Calculated properties

Q: What does DFT-r2SCAN give for Sc6MnNi (#38) (remark: the magnetic order is undecided)?
A: The largest atomic moment is 3.92 μB, the magnetisation is 0.00 T, the size of the spin polarisation at Fermi level is 0.00 % and the lead of parallel spins over the best other order is -69 meV per magnetic atom.

Task: estimate the DFT-r2SCAN result for Ca3Hf2Ge (Pc).
Answer: largest atomic moment 0.11 μB, magnetisation 0.00 T, size of the spin polarisation at Fermi level 1 % and lead of parallel spins over the best other order 135 meV per magnetic atom